DFT results

[PBEsol] V11Ni (space group Immm): elastic Debye temperature θ_D = 382.9 K
[optB86b-vdW] PtPd2Sn (space group P4/mmm): DOS within ~0.4 eV of E_F = 0.360 states/eV per atom
[r2SCAN] CaGe4O9 (space group C2), +1% biaxial strain in the (010) plane: calculated smallest direct gap = 3.839 eV
[QSGW] HfZrSi₄C₆ (space group Cm): calculated smallest direct gap = 1.235 eV
[optB86b-vdW] TiFePd₂ (space group I4/mmm): magnetic moment per atom = 0.57 μ_B/atom
[HISS] Ti2NiLi5 (space group I4/mmm): DOS within ~0.2 eV of E_F = 0.521 states/eV per atom
[BEEF-vdW] C16H22Br6F2N2Si (space group P-1): ΔE_f = -0.32 eV atom⁻¹
[MACE-MPA-0 (machine-learned potential)] MgLa₃Ru (space group Pm-3m): ΔE_f = -0.17 eV atom⁻¹
[HSE06+D3(BJ)] GaBr₂I (space group C2/m), at 6 GPa: calculated smallest direct gap = 3.662 eV
[MACE-MPA-0 (machine-learned potential)] Sr₂AuAsO₆ (space group C2/m), -1.5% biaxial strain in the (010) plane: strain energy per atom = 3.433 meV/atom, half-trace of the in-plane stress tensor (compression negative) = -2.692 GPa
[r2SCAN+D3(BJ)] C₅H₄N₂Se₂ (space group P2₁/m), +2% biaxial strain in the (010) plane: cell length a = 6.944 Å, lattice constant b = 5.581 Å, lattice parameter c = 8.365 Å, volumetric mass density = 2.626 g cm⁻³, mean nearest-neighbor separation = 1.260 Å, shortest bond length from H to its first coordination sphere = 1.024 Å
[r2SCAN] Pt₅AgSe (space group P4/mmm): DOS within ~0.2 eV of E_F = 0.520 states/eV per atom